DFT results

compound, space group, system, method, remark, result, expt.
Fe2MnNi2, "R-3m, rhombohedral", "Ru_Fe, sublattice concentration 1/14", SevenNet-l3i5 (machine-learned potential), -, substitutional energy 0.8 eV, -
Ag4PdZn5(1 0 1) surface, "P4/mmm, tetragonal", 6.0 Å thick film, r2SCAN meta-GGA, -, "near-Fermi-level density of states (DOS, window half-width ≈ 0.2 eV) 0.359 states/eV per atom", -
BaGa3Pt(1 0 0) surface, "I4mm, tetragonal", 13.4 Å thick film, optB88-vdW, -, "near-Fermi-level density of states (DOS, window half-width ≈ 0.2 eV) 0.601 states/eV per atom", -
BiCaClS2(1 0 0) surface, "C2/m, monoclinic", 6.6 Å thick film, HSE06 hybrid DFT, -, theoretical electronic band gap 2.2 eV, -
PtAg3, P-6m2, "Pd substituting for Pt, 1 in 9", vdW-DF2, doubtful: it includes the strain energy of another functional's geometry, substitutional energy -0.1 eV, -
BrCl4Cs2IIr, "I4mm, tetragonal", -, DFT-LDA, -, "near-Fermi-level density of states (DOS, window half-width ≈ 0.4 eV) 0.798 states/eV per atom; spin polarisation near the Fermi level -16.75 %; largest local spin magnetic moment μ_spin 0.476 μB", -
GdPt2In, P63/mmc, "(10-10) surface, 3.9 Å film", HISS, -, total magnetic moment per atom 1.8 μ_B/atom, -
TaRu2RhAl2, P4mm, -, r2SCAN meta-GGA, -, V/N 14 Å³/atom, -
Ca2Co3O8, "C2/m, monoclinic", "Cl_O (site 1 of 3), sublattice concentration 1/16", BEEF-vdW, -, "near-Fermi-level density of states (DOS, window half-width ≈ 0.4 eV) 0.436 states/eV per atom; spin polarisation near the Fermi level -65.63 %; total magnetization of the cell 5 μB; largest local spin magnetic moment μ_spin 0.670 μB", -
alpha-O5V2(1 0 0) surface, -, 5.3 Å thick film, DFT (PBEsol), -, CBM depth below vacuum 5.8 eV, O5V2 (Pmmn): electron affinity = 6.46 eV
Al4Ga2InP7, "Imm2, orthorhombic", "In_P (q = 0) (site 7 of 7), periodic cell with 28 atoms", HSE06 hybrid DFT, -, theoretical highest occupied to lowest unoccupied eigenvalue gap 0.000 eV, -
RuNi2Cu, P-6m2, -, DFT-LDA, -, "near-Fermi-level density of states (DOS, window half-width ≈ 0.2 eV) 1.035 states/eV per atom; average band velocity magnitude at EF 3.289 10⁵ m/s", -
Hf2ZrTiN4, P3m1, "(11-20) surface, 7.7 Å film", r2SCAN meta-GGA, -, nearest-neighbor distance averaged over all atoms 2.107 Å; slab thickness between the outermost nuclei 6.232 Å; minimum atomic pair distance r_min 1.972 Å, -
LaNiAu2, Cmcm, -, OFR2, -, "near-Fermi-level density of states (DOS, window half-width ≈ 0.2 eV) 0.535 states/eV per atom", -
BaIn2Te4, P4/nbm, "neutral Te vacancy, 28-atom cell, from the pure elements", optB88-vdW, doubtful: it includes the strain energy of another functional's geometry, energy of formation 1.9 eV, -
Ag6Au2Mn(0 0 1) surface, "C2/m, monoclinic", 18.1 Å thick film, r2SCAN meta-GGA, -, total magnetic moment per atom 0.5 μ_B/atom, -